DFT results

[PET-OMAD-S (machine-learned potential)] trigonal Sn3S2Se (P-3m1): wavenumber of the lowest-lying optical phonon at the Brillouin zone centre (negative if imaginary) = 35.19 cm-1
[DFT (PBE)] cubic In3BaNaP4 (P-43m): wavenumber of the lowest-lying optical phonon at the Brillouin zone centre (negative if imaginary) = 59.16 cm-1
[PET-OMat-S (machine-learned potential)] wurtzite boron phosphide: wavenumber of the lowest-lying optical phonon at the Brillouin zone centre (negative if imaginary) = 215.5 cm-1
[r2SCAN meta-GGA] GaAlP2 (P-4m2), at 4.5 GPa: wavenumber of the lowest-lying optical phonon at the Brillouin zone centre (negative if imaginary) = 123.6 cm-1